Calculated properties

ZnGaAl in F-43m was studied in r²SCAN, where its density of states within about 0.2 eV of the Fermi level equals 0.280 states/eV per atom, its mean Fermi velocity equals 11.89 10⁵ m/s, its Drude plasma energy (mean over directions) equals 7.846 eV and its resistivity times mean free path, ρλ (mean over directions) equals 10.27 10⁻¹⁶ Ω m².

TlTeS in Cmcm (at 4.5 GPa) was studied in HSE (remark: doubtful: it relaxed to a cell whose proportions differ from the given one's by over 8%), where its density of states within about 0.2 eV of the Fermi level equals 0.124 states/eV per atom.

tetragonal SrMg$_{6}$Al$_{2}$ in P4/mmm was studied in OFR2, where its density of states within about 0.2 eV of the Fermi level equals 0.377 states/eV per atom.

Within LDA, rhombohedral NbMo$_{2}$C$_{2}$ in R$\bar{3}$m is found to have a density of states within about 0.2 eV of the Fermi level of 0.517 states/eV per atom.